Calculated properties

rev-vdW-DF2 gives MoO2(NH)Br adsorbed on the Mo/N-terminated (001) surface of β-Mo2N (remark: this method missed its lab check; the program warned about an electronic state) a formation energy (against Mo(s), HBr(g), NH3(g), H2O(g) and H2(g)) of -4.70 eV. PBEsol ΔSCF on r²SCAN+rVV10 geometries gives an O atom (bonded to H and C, and to Mg of the surface; donating an H bond to O) of intact adsorbed acetylacetone (enol) on bare MgO(100) (coverage 0.71 per nm²) (remark: not checked against measurements; at best metastable, as a reacted form is lower; less sure, as electrons probably drifted into a level that the hole pulls down) a core-level O 1s binding-energy shift (relative to O bonded to H and C in gaseous Hacac) of -0.16 eV. ωB97M-V/C-PCM//B3LYP-D4 predicts that the aqueous-phase F⁻ attack that cleaves the Si–N bond of the SiN_x model cluster Si(NHSiH3)2F-NHSiH3 (3 additional explicit water molecules, 1 M etchant, associative mechanism) (remark: this method missed its lab check) has a Gibbs energy of the third intermediate relative to the separated reactants (adduct, 25 °C) of 44.9 kJ/mol, a Gibbs energy of the fourth intermediate relative to the separated reactants (adduct, 25 °C) of 46.0 kJ/mol, a Gibbs energy of the fourth transition state relative to the separated reactants (Si-N breaks, 25 °C) of 45.1 kJ/mol and a Gibbs energy of the product complex relative to the separated reactants (25 °C) of -20.7 kJ/mol. optB88-vdW//rev-vdW-DF2 predicts that Mo(CO)6 adsorbed on the Mo(110) surface precovered with 9.1 × 10^14 CO/cm² (supercell area of 1.75 nm²) (remark: a rough estimate, and no saddle; the path's top lies elsewhere) has an energy to press the molecule through the layer, relative to the gas of 0.07 eV. r²SCAN gives an O atom (bonded to 1 In, 1 Ga and 2 Zn; 3.56 Å from the defect) at an O vacancy holding two H (charge +2; as one H on metal and a hydroxyl; the missing O was bonded to 2 In and 2 Zn; nearest metals In at 2.0 Å, Zn at 2.5 Å, In at 2.8 Å, Zn at 3.1 Å and Zn at 3.5 Å) in amorphous In-Ga-Zn oxide (In:Ga:Zn = 1:1:2) (remark: not checked against measurements; a learned potential made the glass; without the cell's charged background, about 0.2 eV higher per unit of positive charge; with the core hole its sign may differ) an initial-state O 1s binding-energy shift (relative to its element's mean in the defect-free film) of 0.81 eV and an initial-state O 1s binding-energy shift (relative to the same atom without the defect) of 0.13 eV. r²SCAN+rVV10//PBE0-D3(BJ) gives the gas-phase reaction SiH2(CH3)2 → Si(CH3)2 + H2 (remark: the same calculation in ωB97M-V missed its lab check on main-group barriers) an activation enthalpy at 298 K (one step) of 260.1 kJ/mol. DD-PBE0 on HSE06 geometries gives a C_Al-N_O pair in alpha-Al2O3 [R-3c] (charge +1, spin 1/2, about C1 symmetry, nucleus: O with 3 Al at 1.80 to 1.93 Å, 2.49 Å from the atom with the most spin) (remark: this charge is never the stable one) an isotropic ¹⁷O hyperfine coupling a of -41.6 MHz, an axial ¹⁷O hyperfine coupling b (A∥ = a + 2b) of -32.9 MHz, a quadrupole coupling eQVzz/h of ¹⁷O of 1.37 MHz and a net spin on the atom (in its Voronoi cell) of 0.192 electrons. PBEsol ΔSCF on r²SCAN+rVV10 geometries predicts that a surface W atom (bonded to 10 W, and to Cl of the adsorbate; level with the adsorbate-free surface's top heavy atom; one of 3 alike) beside reacted SiMe3Cl (split into C3H9Si (on W) and Cl (on W)) on bare W(110) (coverage 0.88 per nm²) (remark: its lab check passed, but had no case like this; other products may be lower) has a core-level W 4f7/2 binding energy (from the Fermi level, calibrated to one measured line) of 31.25 eV and a core-level W 4f7/2 binding-energy shift (relative to the substrate's own line) of -0.15 eV.